| formula | symmetry | functional | remark | calculated excess of the least direct gap over the band gap in TASK [eV] |
|---|---|---|---|---|
| NdN | Fm-3m | TASK | 4f levels left out | 0.06 |
| AgIn2AsS2 | P-4m2 | TASK | - | 0.00 |
| Na6BaSn2O6 | R-3 | TASK | - | 0.00 |
| ordered Ge0.125Si0.875C | P-3m1 | TASK | - | 1.62 |